crystal & symmetry & case & method & ⟨d(Si–N)⟩ over 4 N neighbors of the defect Si [Å] \\
\hline
wurtzite GaN & P6₃mc & Fe–Si complex (FeGa–SiGa), defect charge +1, C1 point symmetry & HSE06 at r2SCAN's lattice & 1.780 \\